formula	symmetry	system	method	remark	result
monoclinic zirconium dioxide	No. 14	osmium replacing zirconium (OsZr), M_tot = 2 μ_B at q = 0, M_tot = 1 μ_B at q = -1	HSE06 + one-dimensional multiphonon theory	depends on where the coupling is taken; such values missed their lab check badly, and real capture can be far faster	direct multiphonon electron capture cross-section at room temperature, charge state 0 2.9e-16 cm²; direct multiphonon electron capture cross-section at 150 K, charge state 0 2.2e-16 cm²; direct multiphonon electron capture cross-section at 450 K, charge state 0 5.2e-16 cm²; electron capture coefficient Cn at room temperature by direct multiphonon capture, initial charge state 0 2e-09 cm³/s; thermal activation energy of σn near 300 K, electron capture at q = 0 0.03 eV
gallium nitride (GaN)	-	tin-vacancy pair (SnGa–VGa), M_tot = 1 μ_B at q = -1, M_tot = 0 μ_B at q = -2	r2SCAN + one-dimensional multiphonon theory with HSE06 coupling	such values missed their lab check badly, and real capture can be far faster	direct multiphonon electron capture cross-section at room temperature, charge state -1 7e-20 cm²
monoclinic HfO2	P21/c	interstitial B, net spin 1 μB at charge -2 and 0 μB at charge -3, in a metastable form at charge -2	HISS + one-dimensional multiphonon theory with HSE06 coupling	one charge is never the lowest (negative U); depends on where the coupling is taken; such values missed their lab check badly, and real capture can be far faster	direct multiphonon electron capture cross-section at room temperature, charge state -2 2.2e-19 cm²
beta-silicon nitride	No. 176	antimony replacing nitrogen (SbN), N site with 3 Si ligands, mean bond length 1.74 Å, net spin moment 1 μB when the charge is +1 and 0 μB when it is 0	DD-r2SCAN + one-dimensional multiphonon theory with HSE06 coupling	it has rearranged away from the named sites; one charge is never the lowest (negative U); from an extrapolated curve; other routes probably dominate; such values missed their lab check badly, and real capture can be far faster	direct multiphonon-emission cross section for valence-band hole capture at room temperature, q = 0 3.7e-21 cm²
beta-gallium(III) oxide	-	chromium replacing gallium (CrGa), Ga site with 6 O ligands, mean bond length 2.00 Å, net spin moment 2 μB when the charge is +1 and 3 μB when it is 0	r2SCAN + one-dimensional multiphonon theory with HSE06 coupling	the host also self-traps holes; from an extrapolated curve; such values missed their lab check badly, and real capture can be far faster	direct multiphonon-emission cross section for valence-band hole capture at room temperature, q = 0 8.3e-16 cm²
IGZO (InGaZnO4)	No. 10	platinum replacing gallium (PtGa), cation-ordered structure, total magnetic moment 1 μB for q = +2 and 0 μB for q = +1	r2SCAN + one-dimensional multiphonon theory with HSE06 coupling	one charge would lose its carrier to a band; other routes probably dominate; depends on where the coupling is taken; such values missed their lab check badly, and real capture can be far faster	direct multiphonon electron capture cross-section at room temperature, charge state +2 1.8e-20 cm²
silicon (Si)	-	substitutional copper atom (CuSi), M_tot = 0 μ_B at q = -1, M_tot = 1 μ_B at q = -2	DD-r2SCAN + one-dimensional multiphonon theory with HSE06 coupling	the spin is unsure; such values missed their lab check badly, and real capture can be far faster	direct multiphonon electron capture cross-section at room temperature, charge state -1 1.9e-17 cm²
α-quartz silica	No. 154	silver interstitial (Ag(i)), M_tot = 0 μ_B at q = +1, M_tot = 1 μ_B at q = 0	r2SCAN + one-dimensional multiphonon theory with HSE06 coupling	one charge is never the lowest (negative U); one vibration describes it poorly; from an extrapolated curve; near or past the s-wave limit, so it only shows fast capture; such values missed their lab check badly, and real capture can be far faster	direct multiphonon electron capture cross-section at room temperature, charge state +1 2.3e-11 cm²
4H-SiC	P63mc	As on Si's site next to a vacancy of C, on the hexagonal site of Si and the quasi-cubic site of C, net spin 0 μB at charge +3 and 1 μB at charge +2	HSE06 + one-dimensional multiphonon theory	the pair isn't bound at some charges; the repulsion is overstated; such values missed their lab check badly, and real capture can be far faster	direct multiphonon-emission cross section for valence-band hole capture at room temperature, q = +2 1.7e-19 cm²; direct multiphonon-emission cross section for valence-band hole capture at 150 K, q = +2 5.6e-21 cm²; direct multiphonon-emission cross section for valence-band hole capture at 450 K, q = +2 8.5e-19 cm²; hole capture coefficient Cp at room temperature by direct multiphonon capture, initial charge state +2 1.6e-12 cm³/s; thermal activation energy of σp near 300 K, hole capture by the defect in charge state +2 0.11 eV
α-aluminum oxide	No. 167	bromine replacing oxygen (BrO), total magnetic moment 1 μB for q = +4 and 2 μB for q = +3, metastable configuration at q = +3	DD-r2SCAN + one-dimensional multiphonon theory with HSE06 coupling	it has rearranged away from the named sites; one charge is never the lowest (negative U); the spin is unsure; an unsure charge correction; the repulsion is overstated; such values missed their lab check badly, and real capture can be far faster	direct multiphonon-emission cross section for valence-band hole capture at room temperature, q = +3 8e-23 cm²
bixbyite indium(III) oxide	-	indium vacancy (VIn), In site with 6 O ligands, mean bond length 2.19 Å, net spin moment 3 μB when the charge is +2 and 2 μB when it is +1	HISS + one-dimensional multiphonon theory with HSE06 coupling	the same atoms are lower as another defect; the spin is unsure; from an extrapolated curve; other routes probably dominate; such values missed their lab check badly, and real capture can be far faster	direct multiphonon electron capture cross-section at room temperature, charge state +2 4.1e-18 cm²
germanium (Ge)	-	substitutional copper atom (CuGe), M_tot = 1 μ_B at q = -2, M_tot = 0 μ_B at q = -3	HSE06 + one-dimensional multiphonon theory	such values missed their lab check badly, and real capture can be far faster	direct multiphonon electron capture cross-section at room temperature, charge state -2 3e-18 cm²; direct multiphonon electron capture cross-section at 150 K, charge state -2 7e-19 cm²; direct multiphonon electron capture cross-section at 450 K, charge state -2 5.1e-18 cm²; electron capture coefficient Cn at room temperature by direct multiphonon capture, initial charge state -2 7.7e-11 cm³/s; thermal activation energy of σn near 300 K, electron capture at q = -2 0.04 eV